Crystal; Symmetry; System; measured; Functional; Result
Hf2RuCu; Fm-3m; +0.8% uniaxial strain along [110]; -; optB88-vdW; "density of states within about 0.2 eV of the Fermi energy 0.760 states/eV per atom; average v_F 3.742 10⁵ m/s"
hexagonal Ga2C; P6_3/mmc; -; -; PBEsol+D3(BJ); density of states within about 0.2 eV of the Fermi energy 0.096 states/eV per atom
Cu3Au-type Pt3Cr; -; +2.25% biaxial strain in (110), no Poisson relaxation; unstrained Pt3Cr (Pm-3m): ordered moment 2.22 μB (for Cr, 300 K, ordered alloy); v2-sregTM; "density of states within about 0.2 eV of the Fermi energy 1.295 states/eV per atom; average v_F 2.742 10⁵ m/s; degree of spin polarisation around E_F 50.83 %; largest local spin magnetic moment μ_spin 2.935 Bohr magnetons"
MnRh; Pm-3m; +2.4% biaxial strain in the (110) plane, other dimensions held; unstrained MnRh (tetragonal CuAu (L1_0) type, P4/mmm): ordered moment 2.3 μB (for Mn, 77 K, neutron diffraction); SCAN+rVV10; "density of states within about 0.2 eV of the Fermi energy 0.921 states/eV per atom; average v_F 3.809 10⁵ m/s; degree of spin polarisation around E_F 62.60 %; largest local spin magnetic moment μ_spin 3.791 Bohr magnetons; strain energy per atom 24.00 meV per atom; mean biaxial stress (tension positive) 9.805 GPa"